First-principles data

monoclinic PdPS (palladium phosphide sulfide) (P21/c); HSE06; calculated band gap Eg 1.1 eV [lab value: PdPS (Pbcn): band gap = 1.4 eV (single crystal, 300 to 450 K, thermal gap, twice the activation energy, resistivity vs temperature)]
monoclinic Br1 Cl5 Lu2 O1 (Cm); HSE06; calculated band gap Eg 3.9 eV
trigonal Cu1 La1 S2 (P3m1); PBEsol; calculated band gap Eg 1.5 eV
rhombohedral Ga2 O7 Pb1 Sb2 (R32); HSE06; calculated band gap Eg 3.7 eV
orthorhombic Nb2 O10 Ti1 U1 (Fddd); HSE06; calculated band gap Eg 4.1 eV
rhombohedral RbGeI3 (rubidium germanium iodide) (R3c); HSE06; calculated band gap Eg 1.3 eV
hexagonal SrO (strontia) (P63/mmc); r²SCAN+rVV10; calculated band gap Eg 3.6 eV [lab value: SrO (phase not stated): band gap = 5.7 eV (indirect, approximate)]
cubic Ni1 O2 Sr1 (Fd-3m); r²SCAN+U; calculated band gap Eg 2.9 eV
trigonal F9 Hg6 Ta1 Te4 (P3m1); HSE06; calculated band gap Eg 2.8 eV
monoclinic Ag1 In1 S4 Sn2 (C2/m); HSE06; calculated band gap Eg 1.1 eV
trigonal NOF3 (nitrogen oxide trifluoride) (P-3m1); r²SCAN+D4; calculated band gap Eg 5.8 eV
monoclinic SeCl2 (selenium dichloride) (C2); r²SCAN+rVV10; calculated band gap Eg 1.5 eV
hexagonal Cu1 Nb1 Se2 (P63mc); HSE06; calculated band gap Eg 0.3 eV
orthorhombic Cl2 O3 Sb2 Zn1 (Pnma); r²SCAN+D4; calculated band gap Eg 4.3 eV
CaAlSn (P3m1); r²SCAN; calculated band gap Eg 0.0 eV
tetragonal Ta2O5 (tantalum(V) oxide) (I4/mmm); r²SCAN; calculated band gap Eg 1.8 eV [lab value: Ta2O5 (phase not stated): band gap = 4.0 eV (approximate)]